Computed values

We ran r2SCAN on Hf on In's site next to Zn on Ga's site in InGaZnO4 in P2/m (Ga and Zn ordered in rows, charge 0, on the In site with 6 O at 2.17 to 2.23 Å) (remark: such values missed their lab check) and found that its ΔEB(O 1s) relative to the perfect crystal (initial state, mean of 2 atoms 1.3 Å from the defect centre) is -0.38 eV, its ΔEB(O 1s) relative to the perfect crystal (initial state, mean of 2 atoms 2.8 Å from the defect centre) is -0.14 eV, its ΔEB(O 1s) relative to the perfect crystal (initial state, mean of 2 atoms 3.0 Å from the defect centre) is -0.45 eV, its ΔEB(O 1s) relative to the perfect crystal (initial state, mean of 2 atoms 3.1 Å from the defect centre) is -0.12 eV, its ΔEB(O 1s) w.r.t. perfect bulk (initial-state approx., 1 atom, 3.6 Å from defect center) is -0.01 eV and its ΔEB(O 1s) w.r.t. perfect bulk (initial-state approx., 1 atom, 4.0 Å from defect center) is -0.08 eV.

When the reaction MoOCl4 → MoOCl2* + Cl* + Cl* (in which further bonds part too, opening one of the surface's Si-O bonds) on dried amorphous SiO2 surface exposing strained Si sites (free OH density 1.4 nm⁻²) (1.45 nm² cell) is calculated with r2SCAN+rVV10 (remark: one patch of a glass that a learned potential made; the slab has a lower form), the transition-state Bader charge of the reacting Si atom is 3.28 e, the transition-state Bader charge of the reacting O atom is -1.51 e, the transition-state Bader charge of the reacting Mo atom is 2.47 e and the transition-state Bader charge of the reacting Cl atom is -0.67 e.